Simulation summary

| crystal | symmetry | case | expt. | method | result |
|---|---|---|---|---|---|
| La2PdZn | P21/m | neutral La vacancy (next to 3 Pd and 4 Zn), 32-atom cell | - | HISS | D(E) averaged from about 0.4 eV below to about 0.4 eV above E_F 0.728 states/eV per atom |
| tetragonal CuNiO2 | I4122, tetragonal | - | CuNiO2 (phase not stated): band gap = 2.4 eV (sol-gel film, grain size 115 nm) | r2SCAN-L | computed bandgap energy 0.00 eV |
| orthorhombic V5InB2 | Immm, orthorhombic | - | - | r2SCAN meta-GGA | K_0 176 GPa |
| Ga5PAs2Sb2 | Cm | (010) surface, 8.2 Å film | - | r2SCAN meta-GGA | computed bandgap energy 1.17 eV |